Simulation summary

Compound	Space group	Case	Method	Remark	Formation energy from the elements [eV per atom]	observed
PdCuIr4	P4/mmm	-	vdW-DF	doubtful: it includes the strain energy of another functional's geometry	0.76	-
monoclinic ordered Ga₀.₂₅Sc₀.₅Al₀.₂₅N	P2/m, #10	-	DFT (PBEsol)	-	-1.43	-
hexagonal Sc₂Al	P6₃/mmc, #194	-	DFT (PBE)	-	-0.35	-
Sn4S2TeSe	Pm	-	optB88-vdW	doubtful: it includes the strain energy of another functional's geometry	-0.53	-
orthorhombic LiBSTe	Pmm2, #25	-	PBE+D4	doubtful: it includes the strain energy of another functional's geometry	-0.35	-
rhombohedral ordered GaP₀.₅As₀.₅	R3m, #160	-	PET-OMAD-S (machine-learned potential)	-	-0.35	-
orthorhombic ordered In₀.₇₅Ga₀.₂₅P	Amm2, #38	-	MS2	doubtful: it includes the strain energy of another functional's geometry	-0.24	-
cubic HfGe	Fm3̄m, #225	-	DFT (r2SCAN)	-	-0.68	-
tetragonal FeSn₂	I4/mcm, #140	ferromagnetic	DFT (PBEsol)	-	-0.07	-
trigonal Ge₃S₂Se₄	P3̄m1, #164	-	r²SCAN+D3(BJ)	-	-0.22	-
L11 NiCu	-	-	DFT (PBEsol)	-	0.01	-
trigonal Zn₃STe₂	P3m1, #156	-	DFT (PBE)	-	-0.55	-
trigonal Pb₃SSe₂	P3̄m1, #164	-	DFT (PBEsol)	-	-0.54	-
trigonal ordered Ga₀.₇₅Al₀.₂₅Sb₀.₅As₀.₅	P3m1, #156	-	PET-OMat-S (machine-learned potential)	-	-0.21	-
W2NbCN2	P3m1	-	DFT (r2SCAN)	doubtful: it includes the strain energy of another functional's geometry	-0.54	-
trigonal Al₃B₅N₈	P3m1, #156	-	PET-OMat-S (machine-learned potential)	doubtful: it includes the strain energy of another functional's geometry	-0.59	-
CsCl-type CuZr	-	-	MACE-MPA-0 (machine-learned potential)	-	-0.11	-
cubic MgAl₂S₄	Fd3̄m, #227	-	DFT (PBEsol)	-	-1.23	-
ReCoNiAl	P4mm	-	DFT (PBEsol)	-	-0.29	-
orthorhombic TbMnB₃	Cmcm, #63	-	DFT (PBE)	-	-0.35	-
Pb2CdI6	P3m1	-	PBEsol+D3	-	-1.15	-
monoclinic ordered CdS₀.₂₅Se₀.₂₅Te₀.₅	Pm, #6	-	DFT (LDA)	-	-0.46	-
hexagonal CoRh	P6̄m2, #187	-	DFT (PBE)	-	0.05	-
trigonal Zr₂Ta	P3m1, #156	-	DFT (PBEsol)	-	0.13	-
MgCd2ZnO4	P3m1	-	SevenNet-0 (machine-learned potential)	-	-1.51	-
orthorhombic AuAlZr₂O₆	Pmm2, #25	-	SevenNet-0 (machine-learned potential)	-	-2.39	-
orthorhombic Pb₃Hg₃STe₅	Pmmm, #47	-	SevenNet-0 (machine-learned potential)	-	-0.18	-
trigonal ordered ZrW₀.₅Mo₁.₅N₃	P3m1, #156	-	DFT (r2SCAN)	-	-0.78	-
tetragonal SrHfO₃	-	-	SevenNet-l3i5+D3(BJ) (machine-learned potential)	-	-3.49	SrHfO3 (monoclinic): formation enthalpy = -1783.6 kJ/mol (298 K)
hexagonal KBi₄O₆I	P6/mmm, #191	-	DFT (PBEsol)	-	-1.14	-
orthorhombic ordered Hf₀.₅Zr₀.₅TaO₄	Pmmm, #47	-	MACE-MPA-0 (machine-learned potential)	-	-3.13	-
rhombohedral Li₂Zn	R3m, #160	-	DFT (PBE)	-	-0.06	-